SiCl2 adsorbed on Si(100)-(2×1), with one H on each dimer atom, coverage 0.85 per nm², intact | r2SCAN+rVV10 (remark: at best metastable, as a reacted form is lower in r2SCAN+rVV10) | shortest bond from adsorbate Si to surface Si 2.89 Å | largest change in Si-Cl bond length on adsorption 0.022 Å
displacement of one H2O from aqueous [Ru(H2O)6]³⁺ by C8H4O4²⁻ to form [Ru(C8H5O4)(OH)(H2O)4]⁺, ligand, in any protonation state: phthalate | ωB97M-V/SMD//B3LYP-D4 with no outer waters (remark: this method missed its lab check; the method's mean absolute error on like measurements is 8.1 log units) | log10 of the binding constant at 25 °C 24.6 | standard Gibbs energy of reaction at 25 °C -140.3 kJ/mol
scission of surface-bound Ti(NH3)Br2 into surface-bound TiBr2 and NH3 on the N/Ti termination of TiN(100) | RPBE//rev-vdW-DF2 (remark: this method puts whole depositions too far uphill) | reaction energy (each species adsorbed separately) 0.14 eV
LiPtIn2 (Fm-3m), r2SCAN structure | LAK + Boltzmann transport with a constant relaxation time (remark: the same calculation in r2SCAN missed its lab check on Hall coefficients for a constant mean free path) | ordinary weak-field Hall coefficient at 295 K (negative if electron-like) 2.11 ×10⁻¹⁰ m³/C
gas-phase electron-impact dissociative ionization NbF4Cl + e⁻ → Cl⁺ + NbF4 + 2e⁻ | B2GP-PLYP-D3(BJ)//ωB97X-D3(BJ) (remark: not checked against measurements) | thermochemical threshold energy at 0 K 16.53 eV
gas-phase dissociation SnHMe2⁻ → SnHMe⁻ + CH3 | ωB97M-V//ωB97X-D3(BJ) (remark: not checked against measurements) | dissociation energy at 0 K 2.42 eV
fluorosilicate glass (SiOF) with 7% F (modelled as Si36F8O68), reaction Si-F + HCl → Si-Cl + HF of one molecule with one Si-F bond, at one 1.58 Å bond picked for a low product, with the attacked Si bonded to 1 F and 3 O, and the leaving F to 1 Si, with the molecule beside it, before it reacts | r2SCAN+rVV10 (remark: the glass is a bond-switching model) | distance from the attacked Si to the leaving F 1.59 Å | distance from the attacked Si to the molecule's Cl 4.79 Å | distance from the molecule's Cl to the transferred H 1.28 Å | distance from the leaving F to the transferred H 2.15 Å
Al3Nb (#139), aluminum vacancy defect, Al 4d site, D0_22 structure | PBEsol + defect scattering theory (remark: not checked against measurements; only the initial slope, as a whole at.% may add far less; may not be converged with the cell's size) | residual resistivity in the dilute limit (averaged over directions) 110 μΩ cm per at.%
freestanding Hf0.5Zr0.5O2 membrane with (001) faces and 6 cation layers, derived from the monoclinic P21/c polymorph, Hf and Zr planes interleaved one by one, -1.5% applied biaxial strain, both faces bare | r2SCAN+rVV10 (remark: this method missed its lab check) | change from the bulk in the spacing between cation layers 1 and 2 (counted from the face with the higher vacuum level) 1.5 % | change from the bulk in the spacing between cation layers 2 and 3 (counted from the face with the higher vacuum level) 1.1 % | change from the bulk in the spacing between cation layers 3 and 4 (counted from the face with the higher vacuum level) 1.0 % | change from the bulk in the spacing between cation layers 4 and 5 (counted from the face with the higher vacuum level) 1.1 % | change from the bulk in the spacing between cation layers 5 and 6 (counted from the face with the higher vacuum level) 1.3 %
a-In–Ga–Zn–O with cation ratio In:Ga:Zn = 1:1:4, Zn atom (bonded to 4 O at 1.90 to 2.08 Å), sample 3, generated by quenching, no defect introduced | HSE06 on r2SCAN geometries (remark: such values missed their lab check; a learned potential made the glass) | quadrupole coupling C_Q of ⁶⁷Zn 21.3 MHz
bcc W(110)/N (7 atoms/nm²)/bcc W(110) interface, lower layer first, close-packed rows parallel | RPBE (remark: the same calculation in r2SCAN missed its lab check; an idealized interface) | work of separation (at the weakest cut) 3.45 J/m²
gaseous PH2Me, name: methylphosphine | binary-encounter-Bethe (BEB) theory on Hartree-Fock orbitals with an ωB97M-V threshold (remark: not checked against measurements) | total electron-impact ionization cross section at 70 eV 7.37 Å² | total electron-impact ionization cross section at 100 eV 6.96 Å² | total electron-impact ionization cross section at 200 eV 5.27 Å² | total electron-impact ionization cross section at 500 eV 2.98 Å² | total electron-impact ionization cross section at 1000 eV 1.78 Å²
TiAl (#123), sulfur in an interstitial position, energetically preferred site, S with 4 Ti and 2 Al neighbors, H2S as the S source, H2 released | PBEsol on rescaled r2SCAN geometries (remark: not checked against measurements; run without spin, though r2SCAN would give the crystal moments) | solution energy (without zero-point energy) 0.27 eV | solution energy (with zero-point energy from r2SCAN) 0.21 eV
surface reaction CH2CHCH2(ads) + O(ads) → CH2CHCH(ads) + OH(ads) on Ir(211) | rev-vdW-DF2 | C-H distance in the transition state (breaking bond) 1.48 Å | H-O distance in the transition state (forming bond) 1.15 Å | magnitude of the transition state's imaginary frequency (rigid slab) 1181 cm-1 | net Bader charge on the adsorbate in the transition state -0.62 e | zero-point correction to the forward barrier -0.17 eV
polar orthorhombic (Pca21) Hf0.5Zr0.5O2 with Sb on 12.5% of the cation sites and compensating vacancies on 3.12% of the O sites, all stresses relaxed to zero, one SQS model Hf14Zr14Sb4O62, homogeneous (not domain-wall) switching with polar and spacer layers swapped | HSE06 on r2SCAN+rVV10 geometries (remark: not checked against measurements) | switching barrier 45.7 meV per formula unit
transition state 1 of the aqueous reaction in which water, aided by HF, splits the Si–N bond of the Si nitride model cluster Si(NH2)2(OH)-NHSiH3, 3 further explicit waters, etchant at 1 mol/L, associative path; at this point: Si-O forms | ωB97M-V/SMD//B3LYP-D4 | Si-N Wiberg bond order (bond to the leaving group) 0.77 | intrinsic atomic orbital charge on the central Si 1.80 e | intrinsic atomic orbital charge on the leaving N -1.21 e | Si-O Wiberg bond order (forming bond) 0.16
cyclo[CH(SiCl2)CHCHCHCH]* on Si-terminated NbSi2(10-12) | optB88-vdW//rev-vdW-DF2 (remark: the same calculation in rev-vdW-DF2 missed its lab check) | formation energy (against HCl(g), SiH4(g), CH4(g) and H2(g)) 2.59 eV
ClF3 on clean CoSi2(111) with a Si-Co-Si trilayer termination, coverage 0.91 per nm², reacted: split into Cl (on Si) and 3 × F (on Si), 3 Cl-F bonds opened | r2SCAN+rVV10 (remark: distant slab atoms move, so it may depend on the cell's size) | nonlocal dispersion term of the adsorption energy -0.39 eV
(101) face of alpha-cristobalite SiO2 carrying 4.9 hydroxyls per square nanometre as single silanols, Si atom (in C2H7O2Si; bonded to O and 2 C, and to O of the surface) of the adsorbed product of the step O-SiMe2(NMe2)* + H2O2 → O-SiMe2(OOH)* + HNMe2 (earlier: SiMe2(NMe2)2 binds at O-H and loses NMe2 as HNMe2), coverage = 0.61/nm2 | PBEsol ΔSCF on r2SCAN+rVV10 geometries (remark: not checked against measurements; the product may have lower forms) | core-level Si 2p3/2 binding-energy shift (relative to Si bonded to 2 N and 2 C in gaseous SiMe2(NMe2)2) 1.25 eV
stack of 3 H-MoTe2 monolayers arranged as AbA BaB AbA, site order: bottom to top, uppercase = anion | r2SCAN+rVV10 (remark: not checked against measurements) | interlayer binding energy (per interface) 22.52 meV/Å² | electrostatic potential step (vacuum above minus below) 0.0 mV | out-of-plane 2D polarization (positive upward) 0.000 pC/m
the first intermediate in the aqueous cleavage of the Si-O bond of Si(NH2)2(OH)-OSiH3 (a cluster model of silicon oxynitride) by HF, 3 further explicit waters, etchant at 1 mol/L, associative path; at this point: adduct | B3LYP-D4/C-PCM | Si-O distance (bond to the leaving group) 1.664 Å
NiAl (#221), unsupported nanowire of diameter 0.61 nm with its axis along [110], made, 10 atoms per unit cell, composition Al5Ni5, T = 300 K, transport along the wire axis | RPBE on rescaled r2SCAN geometries (remark: not checked against measurements; functionals differ widely on its moments; its moments gain little, and may vanish with more k-points) | ballistic conductance 4.90 G₀ | ballistic conductance per cross-sectional area 1.26 ×10¹⁵ S/m² | ratio to the bulk's ballistic conductance per area 1.27 | ratio to the bulk's conductivity (at the same constant relaxation time) 0.790
Ga-Zn-O in the amorphous phase (Ga:Zn at. ratio 1:1), Zn atom (neighbours O at 1.93, 1.97, 1.97 and 2.18 Å; nearest metal Ga at 2.92 Å; 3.25 Å from the defect) at an O vacancy (charge +1; the missing O was bonded to 2 Ga and 1 Zn; nearest metals Zn at 1.9 Å, Ga at 2.1 Å, Ga at 2.3 Å, Ga at 3.2 Å and Zn at 3.2 Å) | r²SCAN (remark: not checked against measurements; a learned potential made the glass; it may ionize in a larger cell; the isotropic part lacks core polarization; this form is never the stable one in HSE06) | isotropic ⁶⁷Zn hyperfine coupling 31.0 MHz | principal ⁶⁷Zn hyperfine value (smallest in size) 29.3 MHz | principal ⁶⁷Zn hyperfine value (middle in size) 30.5 MHz | principal ⁶⁷Zn hyperfine value (largest in size) 33.1 MHz
surface reaction Si2H6* → 2 SiH3* over the Si-terminated (112) plane of tetragonal MoSi2 | harmonic transition-state theory on RPBE//rev-vdW-DF2 (remark: DFT didn't follow the whole path; the reactant is unbound in this method, so this means little) | log10 of the forward rate constant in s⁻¹ (200 °C) 4.2 | log10 of the forward rate constant in s⁻¹ (300 °C) 5.6 | log10 of the forward rate constant in s⁻¹ (400 °C) 6.5
clean Co(0001), HfCl4 adsorbed on a full inhibitor layer of aniline (bound by aniline → C6H6N* + ½ H2; 2.0 per nm²), less one molecule per cell,, slab cell with a surface area of 1.47 nm² | optB88-vdW//r2SCAN+rVV10 (remark: not checked against measurements) | molecular adsorption energy (negative if bound) -2.34 eV
one Ru atom filling a single Al vacancy 2.1 Å beneath the Al/Co-terminated (110) facet of CoAl | rev-vdW-DF2 (remark: magnetic, but relaxed without spin) | height of Ru above the clean surface's top atoms -2.01 Å | displacement of Ru from the lattice site 0.11 Å | distance from Ru to the nearest Co 2.38 Å | distance from Ru to the nearest Al 2.83 Å | Bader charge of Ru -0.51 e | largest displacement of a host atom 0.09 Å
amorphous HfO2 with 6.7×10¹⁴ OH/cm², reaction O-H* + Hf(MeCp)2Me(OMe) → O-Hf(MeCp)2Me* + MeOH (Hf(MeCp)2Me(OMe) = methoxo(methyl)bis(methylcyclopentadienyl)hafnium) at a full inhibitor layer of acetic acid (bound by AcOH + OH* → C2H3O2* + H2O; 6.7 per nm²), less one molecule per cell,, slab cell with a surface area of 1.19 nm² | r2SCAN+rVV10 (remark: not checked against measurements; a surface atom is drawn up, over an unknown barrier; one patch of a glass that a learned potential made; other bonds change too) | reaction energy (from the separated reactants to the separated products) 0.22 eV
bare Rh(111), C atom (in CH3; bonded to 3 H, and to 3 Rh of the surface) of the adsorbed product of the step InMe3 → InMe2* + Me*, coverage 1.01 per nm² | RPBE ΔSCF on r2SCAN+rVV10 geometries (remark: not checked against measurements; the product may have lower forms) | core-level C 1s binding-energy shift (relative to C bonded to 3 H and In in gaseous InMe3, after adding the adsorbate-free surface's work function) -0.31 eV
a-In–Ga–Zn–O with cation ratio In:Ga:Zn = 1:3:6, O atom (neighbours Ga at 1.89 Å (which has 4 O), Ga at 1.90 Å (3 O), Zn at 2.22 Å (4 O), Zn at 2.32 Å (5 O); 2.78 Å from the defect) at an O vacancy (charge +1; the missing O was bonded to 2 Ga and 1 Zn; nearest metals Ga at 1.8 Å, Zn at 2.2 Å, Ga at 2.3 Å, Zn at 3.1 Å and Ga at 3.1 Å) | LAK on r2SCAN geometries (remark: a learned potential made the glass; it may ionize in a larger cell; this form is never the stable one in HSE06) | net s spin on the atom (in its PAW sphere) 0.009 electrons | net p spin on the atom (in its PAW sphere) 0.069 electrons
the reaction SiF2I* → SiF2* + I* on Ni/Si-terminated NiSi(111) | optB88-vdW//rev-vdW-DF2 (remark: the same calculation in rev-vdW-DF2 missed its lab check) | activation barrier from the adsorbed reactant 0.19 eV
product complex of the gas-phase protolysis CoCp2 + CH3OH → Co(CH3O)Cp + CpH, doublet state | PW6B95-D3(BJ)//ωB97X-D3(BJ) (remark: not checked against measurements) | enthalpy at 298 K relative to the separated reactants 61.9 kJ/mol
amorphous Al2O3 with 7.2×10¹⁴ OH/cm², reaction O-H* + HfCl4 → O-HfCl3* + HCl at a full inhibitor layer of ethanol (bound by EtOH + OH* → C2H5O* + H2O; 5.4 per nm²), 1.11 nm² surface unit cell, gas-phase pressure of 10 Pa | transition-state theory on rev-vdW-DF2//r2SCAN+rVV10 (remark: not checked against measurements; one patch of a glass that a learned potential made; the slab has a lower form; with estimated vibrations) | log10 of the net rate per site in s⁻¹, ignoring competing reactions (150 °C) -4.7 | log10 of the net rate per site in s⁻¹, ignoring competing reactions (250 °C) -3.9 | log10 of the net rate per site in s⁻¹, ignoring competing reactions (350 °C) -3.2